Simulation summary

Crystal  System  Method  Remark  Result
isolated Cr adatom on clean β-Mo2N(001)  -  r2SCAN+rVV10  this method missed its lab check on metal adatoms; the slab's magnetism may be an artefact  ΔE_ads from the free atom (negative = exothermic) -2.389 eV
bare anatase TiO2(101)  surface O atom (bonded to 2 Ti, and to Al of the adsorbate; level with the adsorbate-free surface's top heavy atom) beside intact adsorbed AlEt3, coverage 0.86 per nm²  r2SCAN on r2SCAN+rVV10 geometries  at best metastable, as a reacted form is lower  ground-state QTAIM charge of O -1.30 e; Bader charge on O in the core-hole state, including the charge of the hole -0.82 e